1. indium aluminum oxide InAlO3 (space group R32, no. 155), (10-10) in-plane biaxial strain of -1%: GGA-PBEsol lattice constant c 13.46 Å, density 6.047 g/cm³, mean distance to the nearest neighbour 1.958 Å, shortest distance from In to its first shell of neighbours 2.059 Å, longest distance from In to its first shell of neighbours 2.295 Å, strain normal to the (10-10) plane 0.856 %
2. copper indium aluminum oxide Cu3In2AlO6 (space group P-3m1, no. 164), (10-10) in-plane biaxial strain of -0.5%: GGA-PBEsol lattice constant c 17.25 Å, density 6.083 g/cm³, mean distance to the nearest neighbour 1.895 Å, shortest distance from O to its first shell of neighbours 1.825 Å, longest distance from O to its first shell of neighbours 2.031 Å, strain normal to the (10-10) plane 0.548 %